Computed values

We ran vdW-DF on NiIrCu12 in P-1 (remark: doubtful: it includes the strain energy of another functional's geometry) and found that its energy of mixing from NiCu6 and IrCu6 in the C2/m structure is -2.902 meV/atom.